Computed values

r2SCAN meta-GGA run on zinc-blende SiGe (F-43m), interstitial He, an ordered alloy, in the lowest form on its migration path (remark: a rival form or path lies close; not checked against measurements) finished: diagonal component of the isotropic elastic dipole tensor, P11 = P22 = P33 (charge state 0, positive for lattice expansion) = 2.3 eV
HSE06 hybrid DFT run on Si, fluorine interstitial defect, in its lowest form at each charge finished: principal value of the isotropic elastic dipole tensor, P, for q = -1 and EF = E_VBM (positive = expansive) = 3.3 eV
r2SCAN meta-GGA run on Al, substitutional tantalum (remark: the same calculation in PBEsol missed its lab check) finished: isotropic elastic dipole (positive for lattice expansion) = 0.9 eV
DFT (PBEsol) run on Au, substitutional indium (remark: this method missed its lab check) finished: isotropic elastic dipole (positive for lattice expansion) = 3.7 eV
DD-r²SCAN run on InP, titanium incorporated on the indium sublattice, in its lowest form at each charge finished: principal value of the isotropic elastic dipole tensor, P, for q = +1 and EF = E_VBM (positive = expansive) = -2.7 eV
DFT (PBEsol) run on Mo, substitutional cadmium (remark: this method missed its lab check) finished: isotropic elastic dipole (positive for lattice expansion) = 5.0 eV
r2SCAN meta-GGA run on B1 CTi, iridium incorporated on the titanium sublattice (remark: not checked against measurements) finished: isotropic elastic dipole (positive for lattice expansion) = -1.1 eV
r2SCAN meta-GGA run on bcc Ta, substitutional lithium (remark: the same calculation in PBEsol missed its lab check) finished: isotropic elastic dipole (positive for lattice expansion) = -3.9 eV
DFT (PBEsol) run on fluorite-type CoSi2 (No. 225), manganese incorporated on the cobalt sublattice (remark: not checked against measurements) finished: isotropic elastic dipole (positive for lattice expansion) = 3.9 eV
DFT (PBEsol) run on CaF2-type NiSi2, phosphorus incorporated on the silicon sublattice (remark: not checked against measurements) finished: isotropic elastic dipole (positive for lattice expansion) = 1.1 eV
DD-r²SCAN run on 3C-SiC (F-43m), Ta on Si's site, in its lowest form at each charge (remark: not checked against measurements) finished: principal value of the isotropic elastic dipole tensor, P, for q = +1 and EF = E_VBM (positive = expansive) = 10.8 eV
r2SCAN meta-GGA run on Ge, zinc interstitial defect, in the lowest form on its migration path (remark: this method missed its lab check) finished: principal value of the isotropic elastic dipole tensor, P, for q = +2 and EF = E_VBM (positive = expansive) = 7.8 eV